First-principles data

Crystal	Space group	System	Theory	Electronic DOS in a window of about ±0.4 eV centered on the Fermi energy [states/eV per atom]
cubic BaPdP	P213	neutral P self-interstitial (P_{i}), cell size N_atoms = 24	HSE06 hybrid DFT	0.328
LaRhPdGa2	P4/nmm	neutral Rh vacancy, 30-atom cell	rev-vdW-DF2	0.580